Computed values

crystal & space group & system & method & remark & total energy with respect to the Cm configuration with 44% unlike-atom pairs [meV per atom] \\
\hline
ordered InSe1.25S0.75 & Cm & Cm ordered phase, 40% dissimilar pairs & MACE-MPA-0+D3(BJ) (machine-learned potential) & - & -5.083 \\
Zn2SSe & Cm & Cm order with 61% unlike pairs & SCAN & doubtful: it includes the strain energy of another functional's geometry & -3.096 \\
Ba4Hg2AsP3 & P1 & P1 ordered phase, 38% dissimilar pairs & HSE06 & - & 3.463 \\
Ga2AlP3 & Cm & Cm ordered phase, 50% dissimilar pairs & PBEsol+D3(BJ) & - & 0.205 \\
HfZr2S2Te3Se & P1 & Cm ordered phase, 31% dissimilar pairs & r2SCAN & doubtful: it includes the strain energy of another functional's geometry & -1.465 \\
Ga2AlN3 & Cm & Cm ordered phase, 50% dissimilar pairs & r2SCAN & - & -2.429 \\
B2SbAs & Cm & Cm ordered phase, 50% dissimilar pairs & r2SCAN & - & -5.623 \\